Calculated properties

Within PBEsol, the isolated Ta adatom on Pd(111) at an A step (square microfacet) (remark: the adatom is metastable, as it's lower once it enters or rearranges the surface) is found to have a distance to the nearest Pd atom (at the step's foot) of 2.40 Å, a Bader charge (at the step's foot) of 1.35 e and a magnitude of its Hirshfeld spin moment (at the step's foot) of 0.00 μB.